DFT results

1. NaCsTe [P4/nmm, #129]: TDDFT on the F centre (PBE0, in an embedded cluster) TDDFT ⟨E_abs⟩ of the F center 1.94 eV, photon energy hν of the lowest F-centre band component (TDDFT) 1.84 eV, splitting of the F-center band components at the TD-DFT level 0.15 eV
2. matlockite-type SrClF [P4/nmm, #129]: TDDFT on the F centre (PBE0, in an embedded cluster) TDDFT ⟨E_abs⟩ of the F center 3.00 eV, photon energy hν of the lowest F-centre band component (TDDFT) 2.799 eV, splitting of the F-center band components at the TD-DFT level 0.62 eV
3. MgCs2Cl4 [I4/mmm, #139]: TDDFT on the F centre (PBE0, in an embedded cluster) TDDFT ⟨E_abs⟩ of the F center 2.52 eV, photon energy hν of the lowest F-centre band component (TDDFT) 2.23 eV, splitting of the F-center band components at the TD-DFT level 0.44 eV
4. anti-Ruddlesden-Popper Na4OI2: TDDFT on the F centre (PBE0, in an embedded cluster) TDDFT ⟨E_abs⟩ of the F center 2.46 eV, photon energy hν of the lowest F-centre band component (TDDFT) 2.46 eV, splitting of the F-center band components at the TD-DFT level 0.00 eV